Computed values

With B2GP-PLYP-D3(BJ)//ωB97X-D3(BJ), we obtain for the gas-phase dissociative ionization e⁻ + InMe(NMe2) → InMe + NMe2⁺ + 2 e⁻ (remark: not checked against measurements; a ground state's spin is unsure; the ion is taken intact, though it has a lower isomer) a thermochemical threshold at 0 K of 9.87 eV.